{"compound": "HCl* + O* → OH* + Cl* on an Al/Rh-terminated RhAl(110) slab", "method": "harmonic transition-state theory on RPBE//rev-vdW-DF2", "remark": "no saddle, as the path falls straight to the products", "log10 of the forward rate constant in s⁻¹ at 200 °C, per site at unit coverages": 12.1, "log10 of the forward rate constant in s⁻¹ at 300 °C, per site at unit coverages": 12.0, "log10 of the forward rate constant in s⁻¹ at 400 °C, per site at unit coverages": 11.9, "common logarithm of the rate constant of the back reaction in s⁻¹ per site, at 300 °C and unit coverages": 6.7}
{"compound": "[Ru(NH3)2(OH)(H2O)3]⁺ dissolved in water", "system": "S = 0 state in an octahedral environment", "method": "ωB97M-V/SMD//B3LYP-D4 with no outer waters", "ε_HOMO [eV]": -7.206, "ε_LUMO (orbital may be diffuse) [eV]": 0.516, "continuum solvation energy [kJ mol⁻¹]": -327.0, "dipole moment relative to the centre of mass [D]": 7.07}
{"compound": "reaction AlH3(N(CH3)3)* → AlH2(N(CH3)3)* + H* on Al/Ni-terminated NiAl(110) precovered with 2.4 acac per nm²", "system": "1.64 nm² cell, acac: acetylacetonate", "method": "optB88-vdW//rev-vdW-DF2", "remark": "the same calculation in rev-vdW-DF2 missed its lab check on clean surfaces' barriers; the clean surface's cell may differ in width", "transition-state energy relative to that on the clean surface, both referenced to the gas phase [eV]": 0.21}
{"compound": "methylated amorphous SiO2 (a model of SiOCH), with 2.8 Si-CH3 and 1.4 OH per nm²", "system": "reaction C8H18O3P* + H2 → OctPO3H2 + H* at a full inhibitor layer of octylphosphonic acid (bound by OctPO3H2 + OH* → PC8H18O3* + H2O; 0.7 per nm²), 1.45 nm² cell", "method": "ωB97M-V//r2SCAN+rVV10", "remark": "r2SCAN+rVV10 missed its lab check on layers' densities and losses; crowded by its periodic images; one patch of a glass that a learned potential made; the slab may have a lower form", "activation barrier from the adsorbed state [eV]": 1.71, "transition-state energy referenced to the reactants at infinite separation [eV]": 1.55}
{"compound": "polar orthorhombic (Pca21) Hf0.5Zr0.5O2 with La on 6.25% of the cation sites and compensating vacancies on 1.56% of the O sites", "system": "(111) film at -3% biaxial strain, one quasi-random Hf15Zr15La2O63 cell, uniform polarization reversal with oxygen crossing the cation planes, through Pbcm", "method": "GGA-PBEsol", "remark": "not checked against measurements", "ferroelectric switching barrier [meV per formula unit]": 115.2, "end-point energy difference of the switching path (final minus initial) at fixed dopant arrangement [meV per formula unit]": 16.0, "half the switched polarization along c [μC/cm2]": 63.4}
{"compound": "pristine Co(0001)", "system": "reaction Ru(EtCp)2 → Ru(EtCp)* + EtCp* (Ru(EtCp)2 = bis(ethylcyclopentadienyl)ruthenium) at a full inhibitor layer of butanethiol (bound by BuSH → C4H9S* + ½ H2; 6.1 per nm²), less one molecule per cell,, 1.47 nm² supercell, gas pressure 10 Pa", "method": "transition-state theory on optB88-vdW//r2SCAN+rVV10", "remark": "not checked against measurements; a structure isn't fully relaxed; a surface atom is drawn up, over an unknown barrier; an inhibitor lifts off the surface, over an unknown barrier; from a constrained structure, not a true saddle; includes a rearrangement of the surface; the inhibitors move aside, over an unknown barrier; with estimated vibrations", "log10 of the rate constant from the adsorbed state in s⁻¹ at 250 °C": -33.4}
{"compound": "layered hexagonal Al0.75Sc0.25N kept flat, O substituting on 12.5% of the anion sites, with vacancies on 4.17% of the cation sites compensating", "system": "relaxed lattice parameters and positions (zero stress), one Al34Sc12N42O6 SQS, no configurational averaging", "method": "r2SCAN+rVV10", "effective coordination of O atoms": 3.5, "average bond length of O [angstrom]": 1.949}
{"compound": "nitrogen substituting for oxygen near the interface of amorphous SiO2 on amorphous InGaZnO4, model 2", "system": "6.4 angstroms inside the InGaZnO4 (amorphous) from interface 1", "method": "HSE06 hybrid DFT", "remark": "one site in one model; a metastable level; the glass itself may hold the carrier; includes a wider rearrangement of the stack; an unsure charge correction; this method missed its lab check", "defect level (+4/+3) above EV of a-InGaZnO4 [eV]": 2.36}
{"compound": "a-InGaZnO4 model prepared by cooling at 270 K/ps", "system": "O atom (bonded to 1 In and 2 Ga; 3.19 Å from the defect) at an O vacancy (charge 0; the missing O was bonded to 1 In, 1 Ga and 2 Zn; nearest metals In at 1.6 Å, Zn at 1.8 Å, Ga at 2.3 Å, Zn at 2.8 Å and Ga at 3.4 Å)", "method": "HSE06 on r2SCAN geometries", "remark": "such values missed their lab check; a learned potential made the glass", "¹⁷O quadrupole coupling C_Q (eQV_zz/h) [MHz]": 4.85}
{"compound": "TiI3 + CH3I abstraction channel of the gas-phase TiI4 + CH3 reaction", "method": "ωB97M-V//ωB97X-D3(BJ)", "quantum tunnelling correction factor at 100 °C from the Eckart model for the highest transition state": 1.2, "quantum tunnelling correction factor at 200 °C from the Eckart model for the highest transition state": 1.1, "quantum tunnelling correction factor at 300 °C from the Eckart model for the highest transition state": 1.1, "quantum tunnelling correction factor at 400 °C from the Eckart model for the highest transition state": 1}
{"compound": "interstitial Cl in amorphous In-Ga oxide (In:Ga = 1:1)", "system": "at a site where it rests at charge -1 as a chloride ion, with Cl bonded to In at 2.59 Å, In at 2.60 Å, In at 2.78 Å, Fermi level at the conduction band minimum, against ½Cl2", "method": "HISS", "remark": "a learned potential made the glass; not checked against measurements; one site in one model", "charged-state formation energy (q = -1) [eV]": -1.26}
{"compound": "bare TiN(100)", "system": "bis(cyclopentadienyl)dihydridomolybdenum adsorbed on a full inhibitor layer of aniline (bound by aniline → C6H6N* + ½ H2; 4.5 per nm²), 1.78 nm² cell", "method": "transition-state theory on optB88-vdW//r2SCAN+rVV10", "remark": "not checked against measurements; its electronic state is in doubt; with estimated vibrations", "Ea(molecular desorption, 250 °C) in the Arrhenius rate law [eV]": 0.54, "log10[k_des,mol (s⁻¹)] at 150 °C": 10.6, "log10[k_des,mol (s⁻¹)] at 250 °C": 11.8, "log10[k_des,mol (s⁻¹)] at 350 °C": 12.7}
{"compound": "gaseous MoHF4", "system": "name: tetrafluorohydridomolybdenum", "method": "ωB97M-V without VV10//ωB97X-D3(BJ)", "permanent electric dipole moment [D]": 0.39}
{"compound": "CsCl-type RuAl(110) / about 5 Å of melt-quenched TiN / CsCl-type RuAl(110) junction", "system": "energetically most favorable of 3 small supercell samples, bottom-to-top layer order, in-plane alignment with close-packed rows parallel", "method": "r2SCAN meta-GGA", "remark": "this method missed its lab check; a learned potential made the glass; the film has reacted with the leads", "rigid work of separation at the weakest rigid cut [J/m^2]": 3.66, "relaxed separation work at the cut weakest under rigid separation [J/m^2]": 2.40, "rigid work of separation (between the lower RuAl and the TiN) [J/m²]": 3.66, "rigid work of separation (between the TiN and the upper RuAl) [J/m²]": 4.01}
{"compound": "hydroxylated monoclinic HfO2(-111), with 2.3 terminal OH and 2.3 bridging OH per nm²", "system": "surface Hf atom (bonded to 6 O, and to N of the adsorbate; 1.8 Å below the adsorbate-free surface's top heavy atom; one of 2 alike) beside the adsorbed product of the step O-H* + HfCp(NMe2)3 → O-Hf(NMe2)3* + CpH, coverage 0.76 per nm²", "method": "r2SCAN ΔSCF on r2SCAN+rVV10 geometries", "remark": "its lab check passed, but had no case like this; the product may have lower forms; less sure for a transition metal in a compound", "Hf 4f7/2 CLS relative to the substrate component [eV]": -0.03, "ΔBE_initial(Hf 4f7/2) vs. substrate peak [eV]": -0.01, "screening component of the substrate-referenced hafnium 4f7/2 binding-energy shift [eV]": -0.02}
{"compound": "gas-phase ion-pair formation e⁻ + C6H5Cl → Ph⁺ + Cl⁻ + e⁻", "system": "parent molecule: chlorobenzene", "method": "r2SCAN-D4//ωB97X-D3(BJ)", "remark": "not checked against measurements", "0 K thermochemical limit for the reaction [eV]": 8.69}